According to HSE06, defect complex of N_O and H near the interface of amorphous HfO2 on amorphous InGa3Zn2O8 (6.4 Å into the amorphous InGa3Zn2O8 from interface 1) (remark: one site in one model; includes a wider rearrangement of the stack; its depth differs with its charge; not checked against measurements) has a binding energy of H relative to interstitial H at 4.9 Å into the amorphous InGa3Zn2O8, positive for bound, EF at the a-InGa3Zn2O8 VBM of -0.22 eV.